DFT results

compound	symmetry	system	functional	remark	result
AgBa2LiAs2	P-6m2, No. 187	-	HSE06	-	theoretical smallest direct gap 1.102 eV
MgSe	F-43m	on the lattice of MgPo	PET-MAD-S 1.6+D3(BJ) (machine-learned potential)	without LO-TO splitting	top optical phonon 157 cm⁻¹
B2 MnNi	-	-	r2SCAN+SOC	-	net moment 2.4 μB per atom
K3Na3O2S	Cm	-	PBEsol	-	transverse speed of sound in a polycrystal 2.294 km/s; elastic Debye temperature 264.1 K
MgGa2Se4	P-42m	-	HSE06	without LO-TO splitting	top optical phonon 295 cm⁻¹
ScAlN2	P-4m2	+2% biaxial strain in the (001) plane	PBEsol	-	volume 12 Å³ per atom
GaAuPdCa	R3m, No. 160	-	r²SCAN	-	volume 21 Å³ per atom
Cd5ZnNi4Pd2	I4/mmm, No. 139	pressurized to 6 GPa	HSE06	-	density of states within about 0.4 eV of the Fermi level 0.269 states/eV per atom